First-principles data

Within PBEsol, YV2Ga2 in I4/mmm (at 20 GPa) is found to have a density of states within about 0.2 eV of the Fermi energy of 0.889 states/eV per atom.
Mo₃Ru in #123 was studied in OFR2, where its V/N equals 15 Å^3/atom.
AgBF₄ (silver tetrafluoroborate) in #63 was studied in PBEsol, where its theoretical smallest direct gap equals 3.125 eV.
ordered Lu₂TiMg₀.₅Zn₀.₅N in #139 (on the lattice of Sc4Ti2MgZnN2) was studied in r2SCAN+rVV10, where its theoretical E_gap equals 0.0 eV.
Within r²SCAN, WNb3C4 in P-6m2 is found to have a volumetric mass density of 9.391 g/cm³, an average nearest-neighbor distance of 2.223 Å, a unit-cell edge length a of 6.040 Å, a lattice parameter c of 2.858 Å and a ⟨dNN⟩ (Nb site, 6-fold coordination) of 2.271 Å.
Within HSE06, Mg₄Zn₃In in #123 is found to have a bulk modulus K of 47 GPa.
PdPt₂Bi₂ in #166 was studied in HISS, where its density of states within about 0.2 eV of the Fermi energy equals 0.317 states/eV per atom.
ordered Mg₀.₂₅Zn₀.₇₅Se₀.₅S₀.₂₅Te₀.₂₅ in #8 was studied in mTASK, where its hole eff. mass (directional harmonic avg.) equals 0.448 m_0.
Within GW (G0W0@HSE06), ScCa₂BiO₆ in #146 (+3.38% shear strain between [0001] and [11-20]) is found to have a theoretical E_gap of 4.6 eV.
Within rev-vdW-DF2, Y4ZnSi3 in P4/mmm (on the lattice of Y4ZnGa3) is found to have a density of states within about 0.2 eV of the Fermi energy of 0.796 states/eV per atom.
PdNiAgSn in I-4m2 was studied in SevenNet-0 (machine-learned potential) (remark: doubtful: it relaxed to a cell whose proportions differ from the given one's by over 8%), where its V/N equals 16 Å^3/atom.
BaTiV₂O₈ in #12 was studied in r²SCAN, where its electron effective mass m* equals 1.12 m_0.